Task: estimate the HSE06 result for triclinic Ge8H24N6NiO4 in P-1, No. 2.
Answer: calculated VBM–CBM gap 3.7 eV